DFT results

Formula	Space group	Case	Method	Result
triclinic As4SO7	P-1	P = 6 GPa	r2SCAN+D3(BJ)	density 4.628 g/cm³; nearest-neighbor distance averaged over all atoms 1.749 Å; shortest bond length from S to its first coordination sphere 2.010 Å; longest S–neighbour distance in the first coordination sphere 2.010 Å; volume strain εV -18.00 %
TaNbO4	Pmn21	at 5 GPa	r²SCAN	near-Fermi-level density of states (DOS, window half-width ≈ 0.4 eV) 0.401 states/eV per atom